Simulation summary

Within optB86b-vdW on r2SCAN geometries, Sb migration by the vacancy mechanism in NbC [Fm-3m] (on Nb's site, paired with a vacancy of Nb) (remark: not checked against measurements) is found to have an Eb(solute–vacancy), with Eb > 0 for attraction of 0.06 eV. Within r2SCAN on r2SCAN+rVV10 geometries, reacted SOCl2 (split into ClOS (on Hf and O) and Cl (on Hf)) on bare m-HfO2(-111) surface (surface coverage 0.76 nm⁻²) (remark: other products may be lower) is found to have an adsorption-induced vacuum level shift ΔE_vac (relative to the surface without adsorbate) of 0.16 eV. Within binary-encounter-Bethe (BEB) theory on Hartree-Fock orbitals with an ωB97M-V threshold, gaseous BH2(NH2) (name: aminoborane) (remark: this method missed its lab check) is found to have a peak electron-impact total ionization cross section (TICS) of 5.07 Å². Within RPBE//r2SCAN+rVV10, formerly bare ZrN(100) after exchanging 7.2 N per nm² for O at 2 O per N (A = 0.84 nm² per surface cell) (remark: a rebuilt layer, which a real surface needn't reach) is found to have an E_vac − EF of 3.26 eV and a shift in work function (ΔΦ) caused by the surface modification of 1.13 eV. Within PBEsol on rescaled r2SCAN geometries, a free-standing (11-20) nanofilm (thickness 0.43 nm) of Al3Ir [P63/mmc] (2 atomic layers thick, [0001] transport direction, T = 300 K) (remark: not checked against measurements) is found to have a ballistic Landauer conductance per width of 3.05 G₀/nm, a conductance per unit cross-section in the ballistic limit of 0.554 ×10¹⁵ S/m², a ballistic conductance per unit area normalised by its bulk value of 1.41 and a fraction of bulk conductivity at the same constant scattering time of 1.44. Within r2SCAN with HSE06 band edges, erbium replacing indium in InAl3P4 [P-43m] (chemically ordered alloy, elemental reservoirs (Δμi = 0 for all species)) (remark: the guest's 4f shell is frozen; not checked against measurements) is found to have a defect formation energy at mid-gap of -0.90 eV and a most stable charge state with the Fermi level at midgap of 0.00 e. Within r2SCAN, cleavage through a sheet of Ge on Ru sites in the (0001) plane of Ru [P63/mmc] (3.95 Ge per nm² or 1 per 4 primitive cells of the plane, neutral cell, cut between atomic planes 2.13 Å apart) (remark: r2SCAN probably overstates the clean faces' magnetism) is found to have a decohesion stress at 0.25 Å opening without atomic relaxation of 28.9 GPa, a decohesion stress at 0.45 Å opening without atomic relaxation of 33.5 GPa, a decohesion stress at 0.65 Å opening without atomic relaxation of 32.3 GPa, a decohesion stress at 0.9 Å opening without atomic relaxation of 27.8 GPa, a decohesion stress at 1.4 Å opening without atomic relaxation of 17.0 GPa and a decohesion stress at 2.2 Å opening without atomic relaxation of 6.08 GPa. Within r2SCAN, an O atom (bonded to 1 In, 1 Ga and 1 Zn; 2.68 Å from the defect) at an O vacancy (charge +2; the missing O was bonded to 2 In, 1 Ga and 1 Zn; nearest metals Zn at 2.2 Å, In at 2.3 Å, In at 2.3 Å, Ga at 2.9 Å and Ga at 3.2 Å) in amorphous In-Ga-Zn-O (In:Ga:Zn = 1:3:2) (remark: such values missed their lab check; a learned potential made the glass) is found to have a C_Q(¹⁷O) of 4.93 MHz and a quadrupolar asymmetry of 0.60. Within RPBE on rescaled r2SCAN geometries, an unsupported nanowire of diameter 0.41 nm with its axis along [001], made of HfSi2 [Cmcm] (HfSi2 per period, 3 atoms in total) (remark: not checked against measurements) is found to have a formation energy per atom relative to the parent bulk crystal at 0 K of 2.005 eV atom⁻¹ and a (E − E_bulk)/A at 0 K (A the nominal surface area) of 2.01 J/m². gaseous SiH2Br (name: bromosilyl radical) was studied in G0W0@ωB97X-D3(BJ)//ωB97X-D3(BJ) (remark: not checked against measurements), where its binding energy of occupied level 1, counted from the highest, with levels of like energy grouped equals 8.9 eV, its binding energy of occupied level 2, counted from the highest, with levels of like energy grouped equals 11.1 eV, its binding energy of occupied level 3, counted from the highest, with levels of like energy grouped equals 11.3 eV, its binding energy of occupied level 4, counted from the highest, with levels of like energy grouped equals 11.8 eV, its binding energy of occupied level 5, counted from the highest, with levels of like energy grouped equals 12.9 eV and its binding energy of occupied level 6, counted from the highest, with levels of like energy grouped equals 13.2 eV. Within DD-PBE0 on HSE06 geometries, a pair made of interstitial oxygen and lanthanum replacing aluminum in α-Al2O3 [R-3c] (charge +2, spin 1, about C1 symmetry, nucleus: O with 3 Al at 1.88 to 2.01 Å and 1 O at 2.10 Å, with the most spin) is found to have an isotropic ¹⁷O hyperfine constant A_iso of -32.9 MHz, a uniaxial hyperfine constant b of the oxygen-17 nucleus (A∥ = a + 2b) of -49.0 MHz, a ¹⁷O quadrupolar coupling constant CQ of -10.2 MHz and a net unpaired spin inside the atomic Voronoi polyhedron of 0.600 electrons. the reactant adduct of the vapor-phase abstraction step Zn(C2H5)2 + NH2 → Zn(CH3CH)(C2H5) + NH3 (doublet state) was studied in ωB97X-D3(BJ), where its relative entropy at 298 K and 1 bar (vs. separated reactants) equals -121.5 J/(mol K), its length of the additional Zn-N bond between the two reactants equals 1.83 Å, its Mayer bond order of the extra zinc–nitrogen bond connecting the two reactant fragments equals 0.98, its Hirshfeld partial charge summed over the first reactant's atoms equals 0.30 e and its fragment spin population of reactant 1 equals 0.98. An In atom (bonded to 5 O at 2.05 to 2.23 Å and 1 F at 2.20 Å; bonded to the added F; 2.6 Å into the amorphous InGaZnO4 from the interface) at an O vacancy with added F (charge +1; 3.5 Å into the amorphous InGaZnO4 from the interface) in a stack of a-SiO2-coated a-InGaZnO4 (model structure 2) was studied in PBEsol ΔSCF on HSE06 geometries (remark: atoms' shifts narrowly missed their lab check; one small model of the interface), where its ΔEB(In 3d) referenced to the average line position inside the a-InGaZnO4 layer without the defect equals 0.65 eV, its initial-state term of the In 3d XPS chemical shift, measured from the mean peak position within the amorphous InGaZnO4 layer of the model without the defect equals 0.57 eV and its In 3d final-state shift, referenced to the mean peak position in the interior of the pristine amorphous InGaZnO4 equals 0.08 eV. The band of the symmetric N-H stretch of weakly hydrogen-bonded NH2 bonded to Si (3 modes per cell) at the reacting site before the step N-H* + SiPh(OMe)3 → N-SiPh(OMe)2* + MeOH on (0001) surface of β-Si3N4 bearing 6.0 NH2 and 6.0 NH per square nanometer (A_cell = 1.5 nm²) was studied in r2SCAN+rVV10 (remark: not checked against measurements), where its integrated IR absorption intensity per cell, polarised along the surface normal equals 0.0 km/mol. the cleavage of the Ta–O bond by aqueous HF2⁻ in the TaO(OH)2-OTaO(OH)2 cluster model of Ta2O5 (2 additional explicit waters, etchant concentration 1 mol/L, via initial coordination of the entering group to the metal) was studied in ωB97M-V/SMD//B3LYP-D4 (remark: this method missed its lab check; includes the metal's uptake of water; the metal may hold too few waters; forms with a further bridge, which can be much lower, were left out), where its reactant-complex free energy at 25 °C, referenced to the free reactants equals -41.6 kJ mol⁻¹, its G_rel of the 1st intermediate (intact bond, new metal-bound group other than H2O, T = 25 °C, referenced to separated reactants) equals -101.4 kJ mol⁻¹, its G(TS2) − ΣG(isolated reactants) for the Ta–F bond-forming step at 25 °C equals -91.2 kJ mol⁻¹, its G_rel of intermediate 2 after coordination of a new non-water ligand to the metal and before bond cleavage (25 °C, reference: separated reactants) equals -154.6 kJ mol⁻¹, its relative Gibbs energy of TS3 (Ta-O scission, 25 °C, separated reactants = 0) equals -84.7 kJ mol⁻¹ and its G_rel of the product complex (25 °C, reference: infinitely separated reactants) equals -106.4 kJ mol⁻¹. the gas-phase dissociative electron attachment e⁻ + LaCl3(py) → LaCl3⁻ + pyridine (py: pyridine) was studied in B2GP-PLYP-D3(BJ)//ωB97X-D3(BJ) (remark: not checked against measurements), where its minimum energy thermochemically required for the reaction at 0 K equals 0.05 eV.